Task: estimate the rigid-ion Morse (force field) result for ordered Si0.25Ge0.75O2 (No. 115) (remark: doubtful: the cell and its end members may not have kept one structure).
Answer: formation energy referenced to the Fd-3m phases of SiO2 and GeO2 7.202 meV atom⁻¹

Q: What does SevenNet-0 (machine-learned potential) give for ordered Si0.75Ge0.25O2 (No. 115) (remark: doubtful: the cell and its end members may not have kept one structure)?
A: The formation energy referenced to the Fd-3m phases of SiO2 and GeO2 is 5.194 meV atom⁻¹.